Computed values

When a (1 0 0)-oriented surface of tetragonal HfZrTi2N4 in I4/mmm (6.6 Å thick) is calculated with GGA-PBEsol, the γ_surf is 1.50 J m-2.

We ran GGA-PBEsol on a (11-20)-oriented surface of rhombohedral Ga2AsBi in R3m (8.5 Å thick) and found that its γ_surf is 0.43 J m-2.

When a (1 0 0)-oriented surface of delta′-Ti2N in I41/amd (4.1 Å thick) is calculated with GGA-PBEsol, the γ_surf is 2.04 J m-2.

When a (1 1 1)-oriented surface of fluorite-type AuGa2 (10.5 Å thick) is calculated with PBEsol+D3 (remark: doubtful: it includes the strain energy of another functional's geometry), the γ_surf is 1.13 J m-2.

When a (10-10)-oriented surface of WZ InP (7.3 Å thick) is calculated with PET-MAD-S 1.6 (machine-learned potential), the γ_surf is 0.61 J m-2. Measurements on InP (F-43m) find a surface energy of 0.86 J/m² (single crystal, (110) face, indentation bend fracture).

We ran PET-OMAD-S+D3(BJ) (machine-learned potential) on a (11-20)-oriented surface of rhombohedral MgZnSSe in R3m (8.1 Å thick) and found that its γ_surf is 0.64 J m-2.

We ran GGA-PBEsol on the (100) surface of Cd5S2Se2Te in Imm2 (8.6 Å film) and found that its γ_surf is 0.32 J m-2.

When a (10-10)-oriented surface of hexagonal ThNiIn in P-62m (12.5 Å thick) is calculated with r2SCAN+rVV10 (remark: doubtful: it includes the strain energy of another functional's geometry), the γ_surf is 1.71 J m-2.